Simulation summary

[PET-OMat-S (machine-learned potential)] Fe5NiO8 (R-3m), +0.5% biaxial strain in the (0001) plane (remark: not the ground state): volume = 11 A^3/atom
[PET-OMat-S (machine-learned potential)] ordered Mg0.75Cd0.25O (Pm-3m), +1% biaxial strain in the (001) plane: volume = 11 A^3/atom